Computed values

DFT-r2SCAN run on 4H-SiC [P63mc], I on C's site, on the 2b site with 4 Si neighbours at a mean 1.88 Å (remark: this charge state isn't settled) finished: closest iodine–silicon distance, charge state +3 = 2.38 Å, off-center displacement of I (charge state +3) = 0.01 Å, closest iodine–silicon distance, charge state +2 = 2.40 Å, off-center displacement of I (charge state +2) = 0.09 Å, closest iodine–silicon distance, charge state 0 = 2.41 Å, off-center displacement of I (charge state 0) = 0.04 Å